Computed values

crystal  space group  case  functional  remark  result
TiN  Fm-3m, #225  manganese diffusing by the vacancy mechanism, on N's site, paired with a vacancy of N  optB86b-vdW on r²SCAN geometries  not checked against measurements; activation energies built on it missed their lab check  barrier to long-range 3D migration 2.43 eV; peak energy of the highest impurity–vacancy exchange step, measured from the most strongly bound impurity–vacancy pair 0.36 eV
Ru vacancy on Ru/Si-terminated Pnma Ru2Si(100)  -  ideal cut, lowest-energy termination  RPBE  the same calculation in r2SCAN missed its lab check on pure metals' adatoms; a lower path may exist; a lower form of the defect may exist; may depend on the cell's size; may include the magnetism of the slab's underside; uses lower magnetic states in which it wasn't relaxed; this ideal face wouldn't be stable in equilibrium  diffusion barrier E_m perpendicular to [010] 2.60 eV; migration energy perpendicular to [010] referenced to the lowest metastable state on the path 2.41 eV